Simulation summary

[MGGAC] CaRu2As2 [I4/mmm], (100) surface, 8.3 Å film: work function = 4.2 eV
[DFT (r2SCAN)] PtNi2 [C2/m, #12], (100) slab, film thickness 11.6 Å: work function = 4.6 eV
[DFT (r2SCAN)] Ba3Au [Cmcm, #63], (110) slab, film thickness 8.4 Å: work function = 2.3 eV
[hybrid DFT (HSE06)] Ni2Cu7 [P-31m, #162], (10-10) slab, film thickness 15.0 Å: work function = 4.2 eV
[hybrid DFT (HSE06)] Ti4Mo3 [Cm, #8], (010) slab, film thickness 7.9 Å: work function = 3.4 eV
[DFT-LDA] InNiSb [F-43m], (110) surface, 8.7 Å film (remark: doubtful): work function = 4.5 eV
[DFT (r2SCAN)] NiAgZn4, (100) film, about 13 Å thick ({001} on the underlying tetragonal axes), with Cd for the outermost Zn: work function = 3.9 eV
[DFT-LDA] Sr2MgZn, (110) film, about 8 Å thick, with Tl for the outermost Mg: work function = 2.3 eV